With DFT-r2SCAN, we obtain for TiTaGe (space group #139) a V/N of 17.0 A^3/atom. Calculations on a neutral In vacancy in MgCuIn4 (space group I4/mcm) (24-atom cell, from the pure elements) with r²SCAN+SOC yield an energy of formation of 0.61 eV.